DFT results

Co3 Fe1 Ge1 in R3̄m by r²SCAN → mean atomic volume 11.4 Å³ per atom
La4 O18 Os1 Si5 in P1 by r²SCAN → mean atomic volume 14.8 Å³ per atom
Al2 Ge1 N4 Zn1 in I4̄2m by a fit to the RPA's screening (on r2SCAN's bands) → range-separation parameter 1.42 Å⁻¹
Al2 Ir3 Ti1 in P3̄m1, neutral V_Ti defect by r²SCAN → change in net spin moment caused by a single vacancy -4.02 Bohr magnetons
ZrNiGe2 in P4/nmm by r²SCAN (remark: another defect is cheaper) → lowest E_f (antisite pair) 1.82 eV
Ge3 Ni1 Zr3 in C2/m by r²SCAN → magnetic moment 0.00 Bohr magnetons per atom
(221)-oriented Mn3 Sn1 surface in Pm3̄m by r²SCAN → surface formation energy 1.25 J/m2
NiVO4 in C2/c, (001) surface, slab: large by the study of adsorption in HSE06+D4 (starting from r2SCAN's structures) → OH adsorption energy (HSE06+D4) 1.107 eV
(010)-oriented Ca1 In2 Pd1 surface in Cmcm by r²SCAN → vacuum work function 3.04 eV
B1 strontium oxide by r²SCAN → electronic contribution to the dielectric constant from r2SCAN 3.52 [expt.: electronic permittivity 3.31 (NaCl type)]
wurtzite-derived Zn₃WN₄ by r2SCAN+rVV10 → density ρ 7.50 g cm⁻³, energy relative to competing phases -172 meV atom⁻¹, cohesive energy per atom 4.53 eV/atom
Ga1 Pb2 Sb1 in I4̄2d by r2SCAN+rVV10 → mean atomic volume 34.9 Å³ per atom
Cd2 S1 Se1 in P3m1 by HSE06 → HSE06 bulk modulus 54 GPa, HSE06 shear modulus G 17 GPa, Young's modulus E from the HSE06 hybrid functional 47 GPa
C4 Dy1 Tb1 in C2/m by r²SCAN → ΔE_f -0.37 eV/atom
Se4 Te1 Zn5 in I4̄ by r2SCAN+rVV10 → K_0 64 GPa
(101̄1)-oriented Ba1 Pd3 Zn2 surface in P6/mmm by r²SCAN → vacuum work function 3.63 eV
Y11NbF36 in P1 by HSE06 → theoretical E_g (direct) 3.34 eV
Ru1 Si2 Y1 in P2₁/m by PBEsol → mean atomic volume 17.3 Å³ per atom
Ca2AuGa5 in Amm2 by r²SCAN → magnetic moment 0.00 Bohr magnetons per atom
Se1 Te2 Zn3 in Cc by HSE06 → theoretical E_g (direct) 2.23 eV
(103)-oriented N1 Pb1 Th1 surface in P4/nmm by r²SCAN → surface formation energy 0.93 J/m2
LaAlS3 in Pnma by r2SCAN+rVV10 → K_0 90 GPa
Nb8Rh in R-3 by r²SCAN → K_0 189 GPa
In1 Lu15 O56 Zr16 in C2 by HSE06 → theoretical band gap including spin-orbit coupling 5.61 eV